First-principles data

* Ba2Zn3 (space group P-3m1, no. 164): DFT-HSE06 (remark: doubtful: it includes the strain energy of another functional's geometry) formation energy -0.15 eV atom⁻¹